HCl on δ-Ni2Si(100) in the b < a < c setting, Ni-terminated, precovered with SiCl (9.6 nm⁻²), 1.05 nm² cell
functional: r²SCAN+rVV10//rev-vdW-DF2
remark: the same calculation in rev-vdW-DF2 missed its lab check on clean surfaces; an adsorbed state may be short-lived; it binds differently on the clean surface
change in adsorbate binding energy from the clean surface (positive = weakened, negative = strengthened): 0.38 eV

CHOH adsorbed on Ir(111) precovered with 3.1 acac per nm², 1.61 nm² cell, acac: acetylacetonate
functional: r²SCAN+rVV10//rev-vdW-DF2
remark: the same calculation in rev-vdW-DF2 missed its lab check on clean surfaces; the layer rearranges into a lower form than its reference; the layer has a lower arrangement that the search missed; the search may have missed a lower arrangement of the layer; the clean surface's cell may differ in width
change in adsorbate binding energy from the clean surface (positive = weakened, negative = strengthened): 0.98 eV

Rh(CH2CHCH2)3 on Rh(211) with 7.3 preadsorbed CO per nm², 1.78 nm² cell
functional: r²SCAN+rVV10//rev-vdW-DF2
remark: the same calculation in rev-vdW-DF2 missed its lab check on clean surfaces; an adsorbed state may be short-lived; it may split as it lands; the slab's lower magnetic state isn't used; it binds differently on the clean surface
change in adsorbate binding energy from the clean surface (positive = weakened, negative = strengthened): 1.74 eV

atomic I adsorbed on Si-terminated CoSi2(111) precovered with 3.4 (EtCp) per nm², 1.49 nm² cell
functional: rev-vdW-DF2
remark: this method missed its lab check on clean surfaces; the layer has a lower arrangement that the search missed; the clean surface's cell may differ in width
change in adsorbate binding energy from the clean surface (positive = weakened, negative = strengthened): 0.18 eV